Computed values

Task: estimate the DFT-r2SCAN result for an O atom (bonded to 1 In and 2 Ga; 3.30 Å from the defect) at an O vacancy holding two H (charge 0; as two H on metals; the missing O was bonded to 2 In and 2 Ga; nearest metals Ga at 1.8 Å, In at 2.1 Å, Ga at 2.4 Å, In at 2.5 Å and In at 3.6 Å) in amorphous InGaZnO4 generated with a cooling rate of 270 K/ps (remark: such values missed their lab check; a learned potential made the glass).
Answer: quadrupole coupling C_Q of ¹⁷O 5.81 MHz and field-gradient asymmetry η 0.19